We ran LDA on URh₂Ge₂ (No. 139) (uniaxially strained by +2.4% along [100]) and found that its calculated band gap is 0.0 eV. As measured, unstrained URh2Ge2 (phase not stated) has a band gap of 0 eV (a metal, no gap).

When Ga₄Te₂SeS (No. 6) (uniaxial [010] strain of +2%, laterally clamped) is calculated with Hartree-Fock, the calculated band gap is 6.5 eV.

We ran MS-PBEl on Nb₂Ti₄Ta₃ (No. 164) (using the Nb₂Ti₄Mo₃ cell parameters) and found that its calculated band gap is 0.0 eV.

We ran r²SCAN on Cu₄NiCd (No. 123) (using the Pt₄NiCd cell parameters) and found that its calculated band gap is 0.0 eV.

We ran r²SCAN on Sn₆Ge₂TeSe₇ (No. 139) and found that its calculated band gap is 0.0 eV.

We ran HSE06 on ordered Si₀.₅Ge₂.₅N₄ (No. 6) ([001]–[010] shear strain: +3.6%) and found that its calculated band gap is 4.2 eV.

We ran HSE06 on AgCr₄MnSe₈ (No. 216) ((001) plane strained biaxially by -2.4%, remaining dimensions unchanged) and found that its calculated band gap is 0.0 eV.

We ran HSE06+D3(BJ) on Lu2Br5 (P21/m) (+3% uniaxial strain along [010], other dimensions held) and found that its calculated band gap is 0.0 eV.

When Na4NiPtSe4 (Cm) is calculated with HSEsol, the calculated band gap is 1.6 eV.

We ran r2SCANh on HgZn3Se2Te2 (Pmm2) and found that its calculated band gap is 1.3 eV.

We ran LDA on WMo₂S₂Se₂Te₂ (No. 156) (-3% equibiaxial strain in (0001)) (remark: doubtful: the gap is so narrow that the bands may be crossed or inverted) and found that its calculated band gap is 0.1 eV.

We ran LDA on Cr3C2 (Cmcm) (-1.2% uniaxial strain along [010]) and found that its calculated band gap is 0.0 eV. Experiment gives unstrained Cr3C2 (Pnma) a band gap of 0 eV (metallic, no gap).